formula, system, theory, remark, result
amorphous indium gallium zinc oxide with an atomic ratio of In:Ga:Zn = 4:2:3, "O atom (bonded to 2 In and 1 Ga; 3.88 Å from the defect) at an O vacancy holding one H (charge -1; as H on metal; the missing O was bonded to 1 In, 1 Ga and 1 Zn; nearest metals Ga at 1.4 Å, In at 1.8 Å, Zn at 2.2 Å, In at 3.2 Å and Zn at 3.3 Å)", HSE06 on r2SCAN geometries, "such values missed their lab check; a learned potential made the glass; it may ionize in a larger cell; metals trap two of the electrons, and in HSE06 such forms are almost never as stable as charge +1; the sign means little, as η is near 1", ¹⁷O C_Q -4.16 MHz
amorphous InGaZnO4 quenched at 270 K/ps, "O atom (bonded to 2 Ga and 1 Zn; 2.63 Å from the defect) at interstitial H (charge +1; as a hydroxyl; nearest metals Ga at 2.3 Å, Zn at 2.5 Å, Zn at 2.6 Å, Ga at 2.6 Å and Zn at 2.8 Å)", r²SCAN, such values missed their lab check; a learned potential made the glass; includes a lasting rearrangement of the glass, ¹⁷O C_Q 4.74 MHz; asymmetry parameter of the nuclear quadrupole interaction 0.77
amorphous indium gallium zinc oxide with an atomic ratio of In:Ga:Zn = 3:2:1, "O atom (bonded to 2 In and 1 Zn at 1.95 to 2.16 Å), defect-free, quenched sample 2", r²SCAN, such values missed their lab check; a learned potential made the glass, ¹⁷O C_Q 3.13 MHz; asymmetry parameter of the nuclear quadrupole interaction 0.71
amorphous indium gallium oxide with an atomic In:Ga ratio of 1:1, "O atom (bonded to 2 In and 1 Ga; 3.11 Å from the defect) at an O vacancy holding one H (charge +1; as H on metal; the missing O was bonded to 4 In; nearest metals In at 2.2 Å, In at 2.3 Å, In at 2.4 Å, In at 2.5 Å and In at 3.7 Å)", HSE06 on r2SCAN geometries, such values missed their lab check; a learned potential made the glass, ¹⁷O C_Q 6.27 MHz